First-principles data

compound; theory; remark; thermochemical threshold Eth(0 K) [eV]
gas-phase DI process e⁻ + Ni(CO)4 → 2e⁻ + Ni(CO)3⁺ + CO; ωB97M-V//ωB97X-D3(BJ); "not checked against measurements; unsure, as CCSD(T) disagrees; the double hybrid and the other functionals disagree"; 8.54
gas-phase dissociative electron attachment e⁻ + Ga(CH2tBu)Cl2 → Ga(CH2tBu)Cl⁻ + Cl; B2GP-PLYP-D3(BJ)//ωB97X-D3(BJ); not checked against measurements; 2.50
the gas-phase dissociative electron attachment e⁻ + Se(iPr)2 → Se(iPr) + iPr⁻; r2SCAN-D4//ωB97X-D3(BJ); not checked against measurements; 2.74
gas-phase dissociative ionization e⁻ + TeMe(vinyl) → TeMe⁺ + C2H3 + 2 e⁻; PBE0-D3(BJ)//ωB97X-D3(BJ); not checked against measurements; 10.95
gas-phase dissociative ionization e⁻ + SiH(OEt)2 → SiH(OEt) + OEt⁺ (rearranged) + 2 e⁻; PBE0-D3(BJ)//ωB97X-D3(BJ); not checked against measurements; 9.67
the gas-phase dissociative electron attachment e⁻ + InCl(OtBu) → In(OtBu) + Cl⁻; PBE0-D3(BJ)//ωB97X-D3(BJ); not checked against measurements; -1.38
electron-attachment-induced CO loss from gas-phase W(C2H4)(CO)5 giving W(C2H4)(CO)4⁻; B2GP-PLYP-D3(BJ)//ωB97X-D3(BJ); not checked against measurements; -0.02
dissociative (e,2e) reaction of gas-phase ZrBr leading to Br⁺ and atomic Zr; r2SCAN-D4//ωB97X-D3(BJ); "not checked against measurements; includes a large, rough spin-orbit shift; a ground state's spin is unsure; an atom's spin-orbit lowering may be too small"; 16.28